When H-decorated C_Si near the interface of SiO2 on 4H-SiC(11-20) (2.3 Å from interface 1, 4H-SiC side) is calculated with HISS (remark: one site in one model; not checked against measurements), the passivation energy (negative if exothermic) relative to molecular H2, for E_F at the 4H-SiC mid-gap is 0.20 eV.

We ran HISS on C on O's site with added H near the interface of amorphous HfO2 on amorphous InGa3Zn2O8 (0.1 Å into the amorphous HfO2 from interface 1) (remark: one site in one model; includes a wider rearrangement of the stack; the passivant doesn't stay bonded at the defect; not checked against measurements) and found that its defect passivation energy, H2 molecule reference, mid-gap Fermi level of amorphous InGa3Zn2O8 (negative = energy released) is -1.36 eV.